Compound & Symmetry & Case & Functional & Result & observed \\
\hline
YSbSe3 & R3m & - & r2SCAN+D4 & net magnetic moment μ 0.00 Bohr magnetons per atom & - \\
Fe₄V & Fmmm & - & r²SCAN & calculated density 7.72 g/cm³; E_hull (compound itself excluded from the hull) 83 meV atom⁻¹; E_coh per atom 4.68 eV per atom; electronic density of states at the Fermi level N(EF) 0.69 per eV per atom & - \\
Ti₅La₄Si₄O₂₂ & C2/m & - & r2SCAN+U & calculated density 4.89 g/cm³; E_hull (compound itself excluded from the hull) -17 meV atom⁻¹ & - \\
La₅Te₃ & Pnma & (1 1 1) surface & r²SCAN & specific surface energy 0.62 J/m^2 & - \\
InEr₂Te & Cmcm & - & r²SCAN & average volume per atom 27.6 Å³/atom & - \\
LaMg9Pd3 & C2/m & - & r²SCAN & heat of formation -0.39 eV per atom & - \\
BeZn₃S₄ & I4̄2m & (1 0 2) surface & RPBE & H adsorption energy (RPBE) 1.79 eV & - \\
La2Ni & C2/m & (20-1) surface & r²SCAN & vacuum work function 3.00 eV & - \\
Ni₂Ge₃O₈ & C2/m & - & r²SCAN & net magnetic moment μ 0.00 Bohr magnetons per atom & - \\
Mo₆CsTe₇ & R3̄ & - & r²SCAN & heat of formation -0.47 eV per atom & - \\
AgNa₂P & Cmcm & - & r²SCAN & net magnetic moment μ 0.00 Bohr magnetons per atom & - \\
Zr₄SiAs & P4/mcc & (1 0 1) surface & r²SCAN & vacuum work function 3.30 eV & - \\
AlFeZr & Amm2 & - & r²SCAN & compression modulus 123 GPa & - \\
Cu₂O & Fm3̄m & - & r²SCAN & calculated density 7.20 g/cm³; E_coh per atom 3.48 eV per atom; electronic density of states at the Fermi level N(EF) 1.064 per eV per atom & Cu2O (Pn-3m): density 6 g/cm³ (293 to 298 K), cohesive energy 1094.4 kJ/mol (standard enthalpy of atomisation at 298 K) \\
AuCsCl₃ & Pm3̄m & - & r²SCAN & compression modulus 43 GPa & - \\
Pd₆Ca₂Sb & R3̄m & - & r²SCAN & average volume per atom 19.1 Å³/atom & - \\
ZnMgSeS & P3m1 & Si_Se & the study of a defect (r2SCAN, against HSE06's band edges, with one trapped carrier's self-interaction removed) & defect formation energy E_f (EF at midgap, most favorable chemical potentials) 2.93 eV & - \\
SnMgAg₂S₄ & Pc & Vac_S⁰ & r2SCAN+rVV10 & change in net magnetic moment per vacancy 0.00 μB & - \\
zinc-blende InP & - & Co_In & the study of a defect (r2SCAN+rVV10, against HSE06's band edges) & defect formation energy E_f (EF at midgap, most favorable chemical potentials) 1.72 eV & - \\
CaScNi & Cmcm & - & r²SCAN & shear modulus μ 16 GPa; Young's modulus E 42 GPa & - \\
SiAsS & Pnna & - & the study of doping limits (r2SCAN+rVV10, against HSE06's band edges) & p-type pinning energy relative to the VBM 0.20 eV; depth of the n-type pinning level below the bottom of the conduction band 0.62 eV & - \\
Ga₂HgO₄ & Fd3̄m & - & the study of doping limits (r2SCAN, against HSE06's band edges) & depth of the n-type pinning level below the bottom of the conduction band -0.45 eV; p-type pinning energy relative to the VBM 2.40 eV & - \\
Ni₃K₂F₈ & R3̄m & - & r2SCAN+U & heat of formation -2.52 eV per atom & - \\
NiMg₁₁Y & C2/m & - & r²SCAN & net magnetic moment μ 0.00 Bohr magnetons per atom & - \\
Sc₂GeP & Cmcm & - & HSE06 & net magnetic moment μ 0.00 Bohr magnetons per atom & - \\
InNaRb₂Cl₆ & Fm3̄m & - & r2SCAN+rVV10 & average volume per atom 27.6 Å³/atom & - \\
GaCdSbS & Pca2₁ & - & r2SCAN+rVV10 & calculated density 5.25 g/cm³; E_hull (compound itself excluded from the hull) 29 meV atom⁻¹; E_coh per atom 3.01 eV per atom & - \\
ThOs2SiC & Cmcm & - & r2SCAN+rVV10 & calculated density 13.69 g/cm³; E_hull (compound itself excluded from the hull) -47 meV atom⁻¹; E_coh per atom 7.79 eV per atom; electronic density of states at the Fermi level N(EF) 0.34 per eV per atom & - \\
full-Heusler AlVFe₂ & - & (1 1 0) surface, non-spin-polarized & r2SCAN+rVV10 & specific surface energy 3.62 J/m^2 & - \\
LiHf7N8 & Fm-3m & - & r²SCAN & heat of formation -1.87 eV per atom & - \\
BaP₈ & P1̄ & - & r2SCAN+rVV10 & computed VBM–CBM gap 0.95 eV & - \\
BaTeS₃ & Pnma & - & r²SCAN & heat of formation -1.07 eV per atom & - \\